Simulation summary

[LDA] PbCdSn2Te2Se2 [Pmmm, no. 47] (remark: doubtful: the cell and its end members may not have kept one structure): mixing energy relative to PbCdSn2Se4 and PbCdSn2Te4 in the Pmmm structure = 44.15 meV atom⁻¹